Formula	Case	Functional	Remark	Result
the reaction CH3CO* → CH2CO* + H* on Ir(111) precovered with 7.8 CO per nm²	1.03 nm² cell	optB88-vdW//rev-vdW-DF2	not checked against measurements; the layer rearranges into a higher form than its reference, and a lower one may exist	surface reaction energy ΔE, each adsorbate in its own cell 0.69 eV
amorphous Si3N4 with 4.3 NH2 and 4.3 NH per nm²	reaction Ru(dmbd)(CO)3 → RuC9H10O3(NH2)* (in which the surface's Si-N bond parts, with what it took from the surface in brackets; Ru(dmbd)(CO)3 = tricarbonyl(2,3-dimethylbutadiene)ruthenium) at a full inhibitor layer of acetic acid (bound by AcOH + NH2* → C2H3O2* + NH3; 4.3 per nm²), less one molecule per cell,, 1.16 nm² cell	r2SCAN+rVV10	an unconfirmed saddle; one patch of a glass that a learned potential made; the slab has a lower form	dTS(O–Si), reacting atoms 2.10 Å; dTS(C–N), reacting atoms 1.47 Å; dTS(Si–N), reacting atoms 1.97 Å